First-principles data

Compound & Space group & Case & Theory & Substitutional energy [eV] \\
\hline
Ga2AlP3 & P3m1 & Sn substituting for Ga (site 2 of 2), 1 in 8 & PET-OMAD-S (machine-learned potential) & 0.88 \\